Simulation summary

Hf adatom on single-layer 1T-SnS₂ | transition-state theory on rev-vdW-DF2 (remark: the same calculation in r2SCAN+rVV10 missed its lab check on barriers; the prefactor is assumed, and may be tenfold off) | rate per path of hopping in the easiest direction (25 °C) 0.054 s⁻¹ | rate per path of hopping in the easiest direction (100 °C) 45 s⁻¹ | rate per path of hopping in the easiest direction (250 °C) 110000 s⁻¹ | rate per path of hopping in the easiest direction (400 °C) 8.3e+06 s⁻¹
one adsorbed Au atom on the bare (100) surface of ZrN | transition-state theory on r²SCAN+rVV10 (remark: this method missed its lab check on barriers; the program warned about an electronic state; only a scale, as the barrier is under 3 kT) | rate per path of hopping in the easiest direction (25 °C) 6.9e+10 s⁻¹ | rate per path of hopping in the easiest direction (100 °C) 1.3e+11 s⁻¹ | rate per path of hopping in the easiest direction (250 °C) 2.5e+11 s⁻¹ | rate per path of hopping in the easiest direction (400 °C) 3.6e+11 s⁻¹
a single O adatom on Pt(100) | transition-state theory on RPBE with r²SCAN+rVV10's prefactor (remark: the same calculation in r2SCAN+rVV10 missed its lab check on barriers) | rate per path of hopping in the easiest direction (25 °C) 1.8e+07 s⁻¹ | rate per path of hopping in the easiest direction (100 °C) 2.2e+08 s⁻¹ | rate per path of hopping in the easiest direction (250 °C) 4.1e+09 s⁻¹ | rate per path of hopping in the easiest direction (400 °C) 2.1e+10 s⁻¹
Ni monomer on Au(100) | transition-state theory on PBEsol with r²SCAN+rVV10's prefactor (remark: the same calculation in r2SCAN+rVV10 missed its lab check on barriers) | rate per path of hopping in the easiest direction (25 °C) 7.2e-08 s⁻¹ | rate per path of hopping in the easiest direction (100 °C) 0.00069 s⁻¹ | rate per path of hopping in the easiest direction (250 °C) 24 s⁻¹ | rate per path of hopping in the easiest direction (400 °C) 7700 s⁻¹
single Na adatom on the clean (0001) surface of α-quartz SiO₂, reconstructed into siloxane bridges | transition-state theory on r²SCAN+rVV10 (remark: this method missed its lab check on barriers; the search for paths was incomplete; a saddle lies slightly off the traced path; the prefactor is assumed, and may be tenfold off) | rate per path of hopping in the easiest direction (25 °C) 2.9e+11 s⁻¹
Sb monomer on Mo(100) | transition-state theory on r²SCAN+rVV10 with PBEsol's prefactor (remark: this method missed its lab check on barriers; the slab's magnetism may be an artefact) | rate per path of hopping in the easiest direction (25 °C) 1.2e-08 s⁻¹ | rate per path of hopping in the easiest direction (100 °C) 0.00016 s⁻¹ | rate per path of hopping in the easiest direction (250 °C) 8.0 s⁻¹ | rate per path of hopping in the easiest direction (400 °C) 3200 s⁻¹
a single Co adatom on Ti(0001) under 3% of biaxial compression | transition-state theory on PBEsol (remark: not checked against measurements; probably depends on the cell's size; the program warned about an electronic state; functionals disagree on its spin; the clean slab's structure differs between functionals) | rate per path of hopping in the easiest direction (25 °C) 6e+07 s⁻¹ | rate per path of hopping in the easiest direction (100 °C) 5.1e+08 s⁻¹ | rate per path of hopping in the easiest direction (250 °C) 5.9e+09 s⁻¹ | rate per path of hopping in the easiest direction (400 °C) 2.3e+10 s⁻¹
a single W adatom on Ag(100) | transition-state theory on r²SCAN+rVV10 (remark: this method missed its lab check on barriers) | rate per path of hopping in the easiest direction (25 °C) 82 s⁻¹ | rate per path of hopping in the easiest direction (100 °C) 10000 s⁻¹ | rate per path of hopping in the easiest direction (250 °C) 2.6e+06 s⁻¹ | rate per path of hopping in the easiest direction (400 °C) 5.4e+07 s⁻¹